DFT results

crystal; system; theory; remark; ΔH(298 K) relative to separated reactants [kJ mol⁻¹]
the reactant complex of the gas-phase ligand exchange ReF6 + Al(C2H5)3 → Re(C2H5)F5 + Al(C2H5)2F; doublet; r2SCAN-D4//ωB97X-D3(BJ); "not checked against measurements; strong spin-orbit coupling is left out"; -50.1
intermediate of the gas-phase reaction Hf(N(CH3)2)3Cp + cyclo[NHSiH2NHSiH2] → Hf(NHSiH2NHSiH2N(CH3)2)(N(CH3)2)2Cp; "singlet, with both the old and the new bonds, off the path; second reactant: a molecular model of a silazane ring of two Si; surface modeled: silicon nitride"; PW6B95-D3(BJ)//ωB97X-D3(BJ); "not checked against measurements; a structure keeps a stray imaginary mode"; -67.3
reactant complex (RC) of the protolysis Al(CH3)(NH2)Cl(g) + NH3(g) → Al(NH2)2Cl(g) + CH4(g); singlet state; PBE0-D3(BJ)//ωB97X-D3(BJ); not checked against measurements; -105.6
reactant complex of the gas-phase reaction MoO2(acac)2 + SiH(NH2)3 → MoH(O)2(acac) + Si(NH2)3(OC(CH3)(CHC(O)(CH3))); "singlet; second reactant: a molecular model of a hydride on nitride; surface modeled: silicon nitride; acac: acetylacetonate"; PBE0-D3(BJ)//ωB97X-D3(BJ); not checked against measurements; -32.5
reactant adduct of the vapor-phase abstraction step Ga(C2H5)3 + Cl → Ga(C2H4)(C2H5)2 + HCl; calculated as a doublet; PBE0-D3(BJ)//ωB97X-D3(BJ); not checked against measurements; -215.3
gas-phase WO(CH3)3F···Al(CH3)3 adduct formed prior to ligand exchange to WO(CH3)4 and Al(CH3)2F; singlet state; PBE0-D3(BJ)//ωB97X-D3(BJ); not checked against measurements; -79.7
intermediate of the gas-phase ligand exchange AlH(CH3)2 + Al(N(CH3)2)3 → Al(N(CH3)2)(CH3)2 + AlH(N(CH3)2)2; on the singlet surface, new bonds made with the old ones still present; PW6B95-D3(BJ)//ωB97X-D3(BJ); not checked against measurements; -174.1
reactant complex (RC) of the protolysis Al(CH3)2Cl(g) + CH3SH(g) → Al(CH3S)(CH3)Cl(g) + CH4(g); singlet state; PBE0-D3(BJ)//ωB97X-D3(BJ); not checked against measurements; -74.7